Calculated properties

With PBE0-D3(BJ)//ωB97X-D3(BJ), we obtain for the gas-phase dissociative electron attachment e⁻ + CrO2(OEt)2 → CrO2(OEt)⁻ + OEt (remark: not checked against measurements; the double hybrid and the other functionals disagree; a structure keeps a stray imaginary mode) a reaction threshold energy from thermochemistry at 0 K of 0.27 eV. Calculations on the gas-phase ion-pair formation e⁻ + W(CO)5(NMe3) → W(CO)5⁻ + NMe3⁺ + e⁻ with r²SCAN-D4//ωB97X-D3(BJ) (remark: not checked against measurements) yield a reaction threshold energy from thermochemistry at 0 K of 6.63 eV. With CCSD(T)//ωB97X-D3(BJ), we obtain for the gas-phase dissociative ionization e⁻ + Ge(NMe2)2 → Ge(NMe2)⁺ + NMe2 + 2 e⁻ (remark: not checked against measurements) a reaction threshold energy from thermochemistry at 0 K of 9.41 eV. Calculations on the gas-phase dissociative electron attachment e⁻ + Pd(OH)(dmap) → Pd(dmap)⁻ (rearranged) + OH (dmap: 1-dimethylamino-2-propoxo) with B2GP-PLYP-D3(BJ)//ωB97X-D3(BJ) (remark: not checked against measurements) yield a reaction threshold energy from thermochemistry at 0 K of 2.05 eV. Calculations on the gas-phase dissociative electron attachment e⁻ + SnH(OMe)3 → Sn(OMe)3 + H⁻ with CCSD(T)//ωB97X-D3(BJ) (remark: not checked against measurements) yield a reaction threshold energy from thermochemistry at 0 K of 2.33 eV. With ωB97M-V//ωB97X-D3(BJ), we obtain for the gas-phase dissociative electron attachment e⁻ + Cu(nacnac)(SMe2) → Cu(SMe2)⁻ (as loosely held pieces) + nacnac (nacnac: N,N'-dimethyl-2,4-pentanediiminato) (remark: not checked against measurements; a ground state's spin is unsure) a reaction threshold energy from thermochemistry at 0 K of 3.10 eV. Calculations on the gas-phase dissociative ionization e⁻ + Hf(allyl)(NMe2)3 → Hf(NMe2)3 + allyl⁺ + 2 e⁻ with PBE0-D3(BJ)//ωB97X-D3(BJ) (remark: not checked against measurements) yield a reaction threshold energy from thermochemistry at 0 K of 11.05 eV. With PBE0-D3(BJ)//ωB97X-D3(BJ), we obtain for the gas-phase dissociative ionization e⁻ + CoCp(PMe3) → Co(PMe3)⁺ + Cp + 2 e⁻ (remark: not checked against measurements) a reaction threshold energy from thermochemistry at 0 K of 9.05 eV. Calculations on the gas-phase ion-pair formation e⁻ + MgCp(iPr) → Mg(iPr)⁺ + Cp⁻ + e⁻ with PBE0-D3(BJ)//ωB97X-D3(BJ) (remark: not checked against measurements) yield a reaction threshold energy from thermochemistry at 0 K of 8.05 eV. Calculations on gas-phase C6H6⁺ formation via e⁻ + Mo(C6H6)(CO) → Mo(CO) + C6H6⁺ + 2e⁻ with CCSD(T)//ωB97X-D3(BJ) (remark: not checked against measurements; some of this molecule's thresholds have a large triples correction) yield a reaction threshold energy from thermochemistry at 0 K of 12.26 eV. With r²SCAN-D4//ωB97X-D3(BJ), we obtain for the gas-phase dissociative ionization e⁻ + WF5(SMe) → WF5 + SMe⁺ (rearranged) + 2 e⁻ (remark: not checked against measurements) a reaction threshold energy from thermochemistry at 0 K of 10.63 eV. Calculations on the gas-phase dissociative ionization e⁻ + FeCpMe(CO)2 → FeMe(CO)2⁺ + Cp + 2 e⁻ with r²SCAN-D4//ωB97X-D3(BJ) (remark: not checked against measurements; a ground state's spin is unsure) yield a reaction threshold energy from thermochemistry at 0 K of 11.59 eV. With ωB97M-V//ωB97X-D3(BJ), we obtain for the gas-phase dissociative ionization e⁻ + AlMe(SMe) → AlMe + SMe⁺ (rearranged) + 2 e⁻ (remark: not checked against measurements) a reaction threshold energy from thermochemistry at 0 K of 10.03 eV. Calculations on the gas-phase ion-pair formation e⁻ + S(NEtMe)2 → S(NEtMe)⁻ + NEtMe⁺ (rearranged) + e⁻ with CCSD(T)//ωB97X-D3(BJ) (remark: not checked against measurements) yield a reaction threshold energy from thermochemistry at 0 K of 6.01 eV. With r²SCAN-D4//ωB97X-D3(BJ), we obtain for the gas-phase dissociative electron attachment e⁻ + Cu(hfac)2 → Cu(hfac)⁻ + hfac (hfac: hexafluoroacetylacetonato) (remark: not checked against measurements) a reaction threshold energy from thermochemistry at 0 K of 1.92 eV. Calculations on the gas-phase dissociative electron attachment e⁻ + LaH(tBu)2 → La(tBu)2⁻ (rearranged) + H with r²SCAN-D4//ωB97X-D3(BJ) (remark: not checked against measurements) yield a reaction threshold energy from thermochemistry at 0 K of 2.30 eV. Calculations on the gas-phase ion-pair formation e⁻ + InH(NMe2)2 → InH(NMe2)⁻ + NMe2⁺ (rearranged) + e⁻ with CCSD(T)//ωB97X-D3(BJ) (remark: not checked against measurements) yield a reaction threshold energy from thermochemistry at 0 K of 6.63 eV. With B2GP-PLYP-D3(BJ)//ωB97X-D3(BJ), we obtain for the gas-phase dissociative ionization e⁻ + Ti(NHMe)(NMe2)3 → Ti(NHMe)(NMe2)2 + NMe2⁺ (rearranged) + 2 e⁻ (remark: not checked against measurements) a reaction threshold energy from thermochemistry at 0 K of 9.32 eV. With PBE0-D3(BJ)//ωB97X-D3(BJ), we obtain for the gas-phase dissociative electron attachment e⁻ + ScCl2(NEt2) → ScCl(NEt2) + Cl⁻ (remark: not checked against measurements) a reaction threshold energy from thermochemistry at 0 K of 1.73 eV. With PBE0-D3(BJ)//ωB97X-D3(BJ), we obtain for the gas-phase dissociative electron attachment e⁻ + Co(vtms)(CO)2(NO) → Co(vtms)(CO)2 + NO⁻ (vtms: vinyltrimethylsilane) (remark: not checked against measurements) a reaction threshold energy from thermochemistry at 0 K of 1.12 eV. Calculations on the gas-phase dissociative electron attachment e⁻ + PMe2(NEtMe) → PMe2 + NEtMe⁻ with PBE0-D3(BJ)//ωB97X-D3(BJ) (remark: not checked against measurements) yield a reaction threshold energy from thermochemistry at 0 K of 2.28 eV. Calculations on the gas-phase dissociative electron attachment e⁻ + Fe(CO)3(NCMe) → Fe(CO)2(NCMe)⁻ + CO (NCMe: acetonitrile) with B2GP-PLYP-D3(BJ)//ωB97X-D3(BJ) (remark: not checked against measurements; spin-contaminated) yield a reaction threshold energy from thermochemistry at 0 K of 0.09 eV. Calculations on the gas-phase ion-pair formation e⁻ + SbMe2(NEtMe) → SbMe2⁻ + NEtMe⁺ (rearranged) + e⁻ with r²SCAN-D4//ωB97X-D3(BJ) (remark: not checked against measurements) yield a reaction threshold energy from thermochemistry at 0 K of 6.56 eV. Calculations on the gas-phase dissociative ionization e⁻ + V(iPr)Cl3 → V(iPr)Cl2⁺ + Cl + 2 e⁻ with CCSD(T)//ωB97X-D3(BJ) (remark: not checked against measurements; some of this molecule's thresholds have a large triples correction) yield a reaction threshold energy from thermochemistry at 0 K of 11.39 eV. With CCSD(T)//ωB97X-D3(BJ), we obtain for the gas-phase dissociative ionization e⁻ + PCl2(NHtBu) → PCl2 + NHtBu⁺ (rearranged) + 2 e⁻ (remark: not checked against measurements) a reaction threshold energy from thermochemistry at 0 K of 8.37 eV. Calculations on dissociative electron attachment to gas-phase Pt(CO)2(THF) yielding Pt(CO)2⁻ and tetrahydrofuran (thf: tetrahydrofuran) with ωB97M-V//ωB97X-D3(BJ) (remark: not checked against measurements) yield a reaction threshold energy from thermochemistry at 0 K of -0.54 eV. Calculations on the gas-phase dissociative ionization e⁻ + Te(NH2)(NHtBu) → Te(NHtBu)⁺ + NH2 + 2 e⁻ with CCSD(T)//ωB97X-D3(BJ) (remark: not checked against measurements; a ground state's spin is unsure) yield a reaction threshold energy from thermochemistry at 0 K of 9.67 eV. Calculations on the gas-phase dissociative ionization e⁻ + SiMe3(OAc) → SiMe2(OAc) + CH3⁺ + 2 e⁻ with CCSD(T)//ωB97X-D3(BJ) (remark: not checked against measurements) yield a reaction threshold energy from thermochemistry at 0 K of 13.73 eV. Calculations on the gas-phase dissociative electron attachment e⁻ + SiCl3(StBu) → SiCl3 + StBu⁻ with CCSD(T)//ωB97X-D3(BJ) (remark: not checked against measurements) yield a reaction threshold energy from thermochemistry at 0 K of 1.71 eV. Calculations on the gas-phase DEA channel Mn(CF3)(CO)5 + e⁻ → Mn(CF3)(CO)4⁻ + CO with r²SCAN-D4//ωB97X-D3(BJ) (remark: not checked against measurements) yield a reaction threshold energy from thermochemistry at 0 K of -1.12 eV. Calculations on the gas-phase dissociative ionization e⁻ + WCl5(SH) → WCl4(SH) + Cl⁺ + 2 e⁻ with CCSD(T)//ωB97X-D3(BJ) (remark: not checked against measurements; some of this molecule's thresholds have a large triples correction) yield a reaction threshold energy from thermochemistry at 0 K of 14.71 eV. Calculations on the gas-phase ion-pair formation e⁻ + AlCl3(NMe3) → AlCl2(NMe3)⁺ + Cl⁻ + e⁻ with CCSD(T)//ωB97X-D3(BJ) (remark: not checked against measurements) yield a reaction threshold energy from thermochemistry at 0 K of 7.67 eV.